DFT results

| compound | space group | method | remark | result |
|---|---|---|---|---|
| tetragonal Y$_2$SiMoO$_8$ | I-4, tetragonal | PBEsol | doubtful: the cell is unstable against strain in DFT | elastic constant C11 239.8 GPa; elastic constant C12 173.9 GPa; elastic constant C13 99.24 GPa; elastic constant C33 240.6 GPa; elastic constant C44 14.88 GPa |
| SnSe2O6 | P21/c | r2SCAN | without LO-TO splitting | top optical phonon 888 cm-1 |